Task: estimate the HISS result for a (100) film of Mg2TaN3 (about 10 Å thick ({11-20} on the underlying hexagonal axes), with Ca for the outermost Mg).
Answer: theoretical bandgap energy 2.92 eV

Q: What does hybrid DFT (HSE06) give for a (0 1 0)-oriented surface of BiCuO2 (C2/m, no. 12) (3.6 Å film)?
A: The theoretical bandgap energy is 2.82 eV.